Computed values

crystal & system & functional & weight of N-centered 2p orbitals in the rearranged anion's excess-electron orbital [%] & weight of C-centered 2p orbitals in the rearranged anion's excess-electron orbital [%] & weight of Hf-centered 5d orbitals in the rearranged anion's excess-electron orbital [%] & weight of Cl-centered 3p orbitals in the rearranged anion's excess-electron orbital [%] & weight of C-centered 2s orbitals in the rearranged anion's excess-electron orbital [%] & attached-electron orbital fraction outside the space of occupied free-atom shells at the rearranged anion geometry [%] \\
\hline
gaseous HfCl4(NCMe) & name: (acetonitrile)tetrachlorohafnium & ωB97M-V//ωB97X-D3(BJ) & 35 & 21 & 18 & 11 & 4 & 7 \\